{"compound": "SmKP2S6", "space_group": "No. 4", "method": "r2SCAN", "elastic constant (C11) [GPa]": 47.5, "elastic constant (C12) [GPa]": 16.9, "elastic constant (C13) [GPa]": 13.1, "elastic constant (C22) [GPa]": 43.4, "elastic constant (C23) [GPa]": 15.0, "elastic constant (C33) [GPa]": 28.4}
{"compound": "Hf3SiN", "space_group": "No. 63", "method": "r2SCAN", "elastic constant (C44) [GPa]": 97.7, "elastic constant (C55) [GPa]": 143, "elastic constant (C66) [GPa]": 157}
{"compound": "FeCd2GeO4", "space_group": "No. 1", "method": "r²SCAN+U", "elastic constant (C44) [GPa]": 35.5, "elastic constant (C55) [GPa]": 27.7, "elastic constant (C66) [GPa]": 39.7, "elastic constant (C14) [GPa]": 12.7, "elastic constant (C15) [GPa]": 10.8, "elastic constant (C16) [GPa]": 13.5}
{"compound": "LaRh3Si2", "space_group": "P6/mmm", "method": "r2SCAN", "elastic constant (C11) [GPa]": 307, "elastic constant (C12) [GPa]": 89.6, "elastic constant (C13) [GPa]": 117, "elastic constant (C33) [GPa]": 353, "elastic constant (C44) [GPa]": 89.0}
{"compound": "Pt2IrMg3", "space_group": "No. 123", "method": "r2SCAN", "elastic constant (C11) [GPa]": 155, "elastic constant (C12) [GPa]": 150, "elastic constant (C13) [GPa]": 119, "elastic constant (C33) [GPa]": 206, "elastic constant (C44) [GPa]": 92.8, "elastic constant (C66) [GPa]": 95.9}
{"compound": "Nd2SiO5", "space_group": "No. 14", "method": "r2SCAN", "elastic constant (C11) [GPa]": 197, "elastic constant (C12) [GPa]": 89.6, "elastic constant (C13) [GPa]": 107, "elastic constant (C22) [GPa]": 103, "elastic constant (C23) [GPa]": 110, "elastic constant (C33) [GPa]": 262}
{"compound": "C12H28N6NiS2", "space_group": "P-1", "method": "r²SCAN+rVV10", "elastic constant (C45) [GPa]": 2.6, "elastic constant (C46) [GPa]": -1.3, "elastic constant (C56) [GPa]": -1.2}
{"compound": "PtAu2In2Bi2", "space_group": "C2/m", "method": "r²SCAN+rVV10", "elastic constant (C44) [GPa]": 12.3, "elastic constant (C55) [GPa]": 23.1, "elastic constant (C66) [GPa]": 37.6, "elastic constant (C15) [GPa]": 4.4, "elastic constant (C25) [GPa]": -0.9, "elastic constant (C35) [GPa]": 15.5}